Calculated properties

Task: estimate the PBEsol result for Ba3AsClBr2 (P4/mmm) (cell parameters taken from Sr3AsClBr2).
Answer: calculated Eg 0.20 eV

Task: estimate the r2SCAN result for MnPdN2 (I-42d) (-2.4% [100] uniaxial strain).
Answer: calculated Eg 0.00 eV

Task: estimate the HSE06 result for ZrPtAl (P-62m).
Answer: calculated Eg 0.00 eV

Task: estimate the PBEsol+DMFT result for Fe2CoNiGe8 (Immm) (+0.8% isotropic strain within the (010) plane).
Answer: calculated Eg 0.00 eV